DFT results

formula; space group; case; functional; result
monoclinic ZrCu₂Te₂S; C2/m, monoclinic; at 300 K; r²SCAN; "phonon thermal conductivity 2.9 W/(m K); lattice thermal conductivity κl in the absence of isotopic disorder 2.9 W/(m K); lattice thermal conductivity κL for 100 nm grains 1.7 W/(m K); lattice thermal diffusivity αL 1.7 mm²/s; constant-volume volumetric heat capacity ρc_v 1.67 MJ/(m³ K); anharmonic linewidth/frequency (heat-capacity-weighted, %) 2.8"
rhombohedral Cs₆OCl₄; R3̄c, rhombohedral; free carriers (electrons); HSE06 + spin-orbit coupling; "Seebeck coefficient (1e+18 cm⁻³ doping, 900 K) -524 uV/K; Seebeck coefficient (1e+19 cm⁻³ doping, 900 K) -328 uV/K; Seebeck coefficient (1e+20 cm⁻³ doping, 900 K) -149 uV/K"